Simulation summary

stepped silicon (001)-(2×1) surface, rebonded SB edge structure, all other surface sites capped by H, reaction SiH3CH3(g) → SiH3* + CH3* (dissociative adsorption) at two neighbouring rebonded atoms at a step's foot (bare Si and bare Si), slab model with a 4.73 nm² lateral cell by transition-state theory on HSE06-D3(BJ)//r2SCAN+rVV10 (remark: r2SCAN+rVV10 missed its lab check on barriers) => log rate (base 10, s⁻¹ per free site) with the gas at 1 Torr as the initial state, at 400 °C -2.6, log rate (base 10, s⁻¹ per free site) with the gas at 1 Torr as the initial state, at 600 °C -1.6, log rate (base 10, s⁻¹ per free site) with the gas at 1 Torr as the initial state, at 800 °C -0.9, log rate (base 10, s⁻¹ per free site) with the gas at 1 Torr as the initial state, at 1000 °C -0.4, log10 k_ads→TS (k in s⁻¹) at 400 °C 4.0, log10 k_ads→TS (k in s⁻¹) at 600 °C 5.5
low-quartz SiO2 (0001) surface covered with geminal silanols at 9.7 OH groups per nm², etch step (*O)2SiF(OH) + HCl(g) → (*O)2SiClF + H2O(g) (HCl replacing OH), simulation box with 1.44 nm² in-plane area by transition-state theory on r2SCAN+rVV10 (remark: this method missed its lab check on barriers) => log10 of the rate of passage through the TS in s⁻¹ per free site from the gas-phase reactant at 1 Torr and 25 °C -13.6, log10 of the rate of passage through the TS in s⁻¹ per free site from the gas-phase reactant at 1 Torr and 250 °C -7.0, log10 of the rate of passage through the TS in s⁻¹ per free site from the gas-phase reactant at 1 Torr and 600 °C -3.4, log10 of the elementary-step rate constant in s⁻¹ from the adsorbed state at T = 25 °C -8.3, log10 of the elementary-step rate constant in s⁻¹ from the adsorbed state at T = 250 °C 0.2, log10 of the elementary-step rate constant in s⁻¹ from the adsorbed state at T = 600 °C 4.7
Si0.5Ge0.5(100)-(2×1), with one F on each dimer atom, etch step (*Ge)2(*SiF)GeF + HF(g) → (*Ge)(*SiF)GeF2 + *GeH (HF breaking the Ge-Ge back bond), 1.22 nm² cell by transition-state theory on RPBE//r2SCAN+rVV10 (remark: r2SCAN+rVV10 missed its lab check on barriers; one random arrangement of the alloy) => lg(r/s⁻¹) per free surface site at 25 °C, starting from the gas at a pressure of 1 Torr -21.5, lg(r/s⁻¹) per free surface site at 250 °C, starting from the gas at a pressure of 1 Torr -11.0, lg(r/s⁻¹) per free surface site at 600 °C, starting from the gas at a pressure of 1 Torr -5.4
chlorine-covered germanium (110) surface, reaction SiH4(g) + Cl* → H* + SiH3Cl(g) (exchange with a surface group; the two bonds swap partners) at a surface Ge atom, slab model with a 1.36 nm² lateral cell by transition-state theory on ωB97M-V//r2SCAN+rVV10 with a CCSD(T) cluster correction (remark: not checked against measurements; includes the strain of a crowded layer) => log rate (base 10, s⁻¹ per free site) with the gas at 1 Torr as the initial state, at 300 °C -14.3, log rate (base 10, s⁻¹ per free site) with the gas at 1 Torr as the initial state, at 400 °C -11.8, log rate (base 10, s⁻¹ per free site) with the gas at 1 Torr as the initial state, at 500 °C -9.9, log10 k_ads→TS (k in s⁻¹) at 300 °C -7.7, log10 k_ads→TS (k in s⁻¹) at 400 °C -5.1
β-Si3N4(0001) terminated with 6.0 NH2 and 6.0 NH groups per nm², reaction N-H* + SiMe3Cl → N-SiMe2Cl* + CH4 (first ligand exchange), slab model with a 1.50 nm² lateral cell by transition-state theory on HSE06-D3(BJ)//r2SCAN+rVV10 (remark: r2SCAN+rVV10 missed its lab check on barriers; a higher saddle may lie on the way) => log rate (base 10, s⁻¹ per free site) with the gas at 1 Torr as the initial state, at 100 °C -23.1, log rate (base 10, s⁻¹ per free site) with the gas at 1 Torr as the initial state, at 200 °C -18.4, log rate (base 10, s⁻¹ per free site) with the gas at 1 Torr as the initial state, at 300 °C -15.2, log rate (base 10, s⁻¹ per free site) with the gas at 1 Torr as the initial state, at 400 °C -13.0, log10 k_ads→TS (k in s⁻¹) at 100 °C -17.8, log10 k_ads→TS (k in s⁻¹) at 200 °C -11.7
hydroxylated m-HfO2(-111) with 2.3 terminal and 2.3 bridging OH groups per nm², reaction O-Hf(OMe)3* + H2O → O-Hf(OH)(OMe)2* + MeOH (co-reactant's ligand exchange; following O-H* + Hf(OMe)4 → O-Hf(OMe)3* + MeOH; the grafted Hf is bonded to two O of the surface), slab model with a 1.31 nm² lateral cell by transition-state theory on HSE06-D3(BJ)//r2SCAN+rVV10 (remark: r2SCAN+rVV10 missed its lab check on barriers; the barrier may be largely the molecule's release from another site; the products lie above the transition state) => log rate (base 10, s⁻¹ per free site) with the gas at 1 Torr as the initial state, at 300 °C 3.4, log rate (base 10, s⁻¹ per free site) with the gas at 1 Torr as the initial state, at 400 °C 3.2, log10 k_ads→TS (k in s⁻¹) at 100 °C -0.2, log10 k_ads→TS (k in s⁻¹) at 200 °C 2.6, log10 k_ads→TS (k in s⁻¹) at 300 °C 4.5, log10 k_ads→TS (k in s⁻¹) at 400 °C 5.8
H-terminated 4H-SiC(0001), reaction SiH2Cl2(g) + H* → SiH2Cl* + HCl(g) (exchange with a surface group; the two bonds swap partners) at a surface Si atom, slab model with a 0.98 nm² lateral cell by transition-state theory on ωB97M-V//r2SCAN+rVV10 (remark: not checked against measurements) => log rate (base 10, s⁻¹ per free site) with the gas at 1 Torr as the initial state, at 1100 °C -9.1, log rate (base 10, s⁻¹ per free site) with the gas at 1 Torr as the initial state, at 1350 °C -7.3, log rate (base 10, s⁻¹ per free site) with the gas at 1 Torr as the initial state, at 1600 °C -5.9